Simulation summary

Crystal, Symmetry, System, Theory, Remark, Result, lab value
RuPdSi, P4/nmm, -, GGA-PBEsol, -, density of states within about 0.2 eV of the Fermi energy 1.097 states/eV per atom; C11 236.0 GPa; C12 122.0 GPa; C13 205.6 GPa; C33 285.3 GPa; C44 -13.52 GPa, -
Ca4RhGa3, "Pmm2, #25", -, vdW-DF-cx, -, density of states within about 0.2 eV of the Fermi energy 0.595 states/eV per atom, -
MgRuAl, "Amm2, #38", lattice parameters set to MgRuGa values, HSE, -, density of states within about 0.2 eV of the Fermi energy 0.273 states/eV per atom, -
TaGe, "P6_3/mmc, #194", -, revTPSS, -, density of states within about 0.2 eV of the Fermi energy 0.491 states/eV per atom; average v_F 5.722 10⁵ m/s, -
Zr2Ag2In3Sn, "Fmmm, #69", -, WC, -, density of states within about 0.2 eV of the Fermi energy 0.374 states/eV per atom, -
RhAuCu4, Pmmm, -3% biaxial strain in the (001) plane, optPBE-vdW, -, density of states within about 0.2 eV of the Fermi energy 0.665 states/eV per atom, -
Pd2Au3AgIn3, "P-62m, #189", pressure: 5 GPa, PBEsol+SOC, -, density of states within about 0.2 eV of the Fermi energy 0.322 states/eV per atom, -
In3S4, "Cmmm, #65", uniaxial strain ∥ [010]: -1%, BEEF-vdW, -, "density of states within about 0.2 eV of the Fermi energy 0.146 states/eV per atom; uniaxial stress (+ tensile, − compressive) -0.871 GPa", -
Tl2WBr6, "Fm-3m, #225", "(111) biaxial strain, ε = -3%", HSE, "doubtful: the cells may be in different spin or electronic states, so their differences needn't come from the stated change", density of states within about 0.2 eV of the Fermi energy 0.809 states/eV per atom; strain energy E_s 1.638 meV per atom; mean in-plane normal stress in the tension-positive convention -1.161 GPa, -
Cu2Sb-type manganese aluminum germanide, -, "-2.25% biaxial strain parallel to (001), zero out-of-plane strain", DFT-LDA, -, density of states within about 0.2 eV of the Fermi energy 0.548 states/eV per atom; spin polarisation near the Fermi level -24.16 %; maximum local spin moment 2.076 μ_B, "unstrained MnAlGe (Cu2Sb type, P4/nmm): ordered moment = 1.7 μB (for Mn, M(I) site)"
VCo3, Pm-3m, +3% biaxial strain in the (111) plane, DFT-LDA, -, density of states within about 0.2 eV of the Fermi energy 0.880 states/eV per atom; average v_F 2.743 10⁵ m/s; strain energy E_s 35.67 meV per atom; mean in-plane normal stress in the tension-positive convention 17.25 GPa, -
Pd2Ni3GeSi3, "Amm2, #38", "[010], [100] shear strain component = +1.2%", GGA-PBEsol, doubtful, density of states within about 0.2 eV of the Fermi energy 0.331 states/eV per atom, -
HfZrVN2, "Cm, #8", -, SOGGA, -, density of states within about 0.2 eV of the Fermi energy 0.395 states/eV per atom, -
Zr3TaSn2, "P-3m1, #164", -, SG4, -, density of states within about 0.2 eV of the Fermi energy 0.637 states/eV per atom, -
alpha-ditantalum carbide, -, "-4.5% biaxial strain parallel to (10-10), zero out-of-plane strain", DFT-LDA, -, density of states within about 0.2 eV of the Fermi energy 0.269 states/eV per atom, -
YZr2Ge4, "Immm, #71", -, r2SCAN+SOC, -, density of states within about 0.2 eV of the Fermi energy 0.367 states/eV per atom, -
MnCoLiAu6, "Cm, #8", -, GGA-PBEsol, -, density of states within about 0.2 eV of the Fermi energy 0.743 states/eV per atom; spin polarisation near the Fermi level -61.91 %; maximum local spin moment 3.970 μ_B, -
Zr6CrAs2, "P-62m, #189", pressure: 10 GPa, DFT-LDA, -, density of states within about 0.2 eV of the Fermi energy 0.781 states/eV per atom, -
MnMo7, "P4/mmm, #123", -, SCAN, -, density of states within about 0.2 eV of the Fermi energy 0.624 states/eV per atom; spin polarisation near the Fermi level 14.45 %; maximum local spin moment 3.241 μ_B, -
TaSiC2, Pmm2, -, DFT-LDA, -, density of states within about 0.2 eV of the Fermi energy 0.350 states/eV per atom, -
W6NiGa, Pm-3, +2.4% biaxial strain in the (110) plane, GGA-PBEsol, -, density of states within about 0.2 eV of the Fermi energy 0.592 states/eV per atom; strain energy E_s 24.23 meV per atom; mean in-plane normal stress in the tension-positive convention 10.61 GPa, -
Ni3Ga, "I4/mmm, #139", "+1.5% strain along [110], no Poisson relaxation", HISS, -, "density of states within about 0.2 eV of the Fermi energy 0.392 states/eV per atom; average v_F 5.565 10⁵ m/s; strain energy E_s 2.152 meV per atom; uniaxial stress (+ tensile, − compressive) 4.050 GPa", -
MnFe2MgN, "P4/mmm, #123", "+2% biaxial strain parallel to (001), zero out-of-plane strain", SOGGA, -, density of states within about 0.2 eV of the Fermi energy 0.825 states/eV per atom; spin polarisation near the Fermi level -36.71 %; maximum local spin moment 1.626 μ_B; spin-orbit-induced magnetic anisotropy energy (positive for an easy axis) -0.024 meV per atom; MAE density (easy axis if positive) -0.345 MJ/m³; M_orb for the most magnetic atomic species 0.034 μ_B, -
Cu3Pd3In2SnSb, Pm, +1.5% biaxial strain in the (001) plane, DFT-LDA, -, density of states within about 0.2 eV of the Fermi energy 0.292 states/eV per atom, -